Simulation summary

P4mm BaTiO3(001) ferroelectric capacitor with RuO2-terminated SrRuO3(001) top and bottom electrodes in short circuit, abrupt interfaces, cubic perovskite SrRuO3 strained to match a single-domain, BaO-terminated film of 17 cation planes, biaxial film strain -1%, planes numbered from the film face carrying negative bound charge | r2SCAN+rVV10 (remark: not checked against measurements) | cation ⟨q_Bader⟩ in cation layer 13: 1.56 e | cation ⟨q_Bader⟩ in cation layer 14: 2.30 e | cation ⟨q_Bader⟩ in cation layer 15: 1.56 e | cation ⟨q_Bader⟩ in cation layer 16: 2.28 e | cation ⟨q_Bader⟩ in cation layer 17: 1.56 e
tetragonal (P4mm) PbTiO3(001) sandwiched between short-circuited Pt(001) electrodes, 17 cation planes thick, ending in PbO, fcc Pt strained to fit the film, single domain, with Ba in place of all the outermost cations at its top interface, polarized toward the top interface, planes counted from the interface that the polarization points away from | r2SCAN+rVV10 (remark: not checked against measurements) | cation ⟨q_Bader⟩ in cation layer 13: 1.43 e | cation ⟨q_Bader⟩ in cation layer 14: 2.31 e | cation ⟨q_Bader⟩ in cation layer 15: 1.43 e | cation ⟨q_Bader⟩ in cation layer 16: 2.28 e | cation ⟨q_Bader⟩ in cation layer 17: 1.52 e